Calculations on Sr2CoTeO6 in P21/c with r2SCAN+U yield an elastic constant C44 of 70.0 GPa, an elastic constant C55 of 76.6 GPa, an elastic constant C66 of 37.4 GPa, an elastic constant C15 of -5.3 GPa, an elastic constant C25 of 0.9 GPa and an elastic constant C35 of 3.2 GPa.